Simulation summary

GGA-PBEsol predicts that oxygen substituting for nitrogen (site 1 of 2) in γ-Nb4N3 (6.67% O doping) has a near-Fermi-level density of states (DOS, window half-width ≈ 0.4 eV) of 0.386 states/eV per atom. WC predicts that lutetium substituting for lanthanum in anti-ThCr2Si2-type La2BiO2 (25% Lu doping) has a near-Fermi-level density of states (DOS, window half-width ≈ 0.4 eV) of 0.156 states/eV per atom.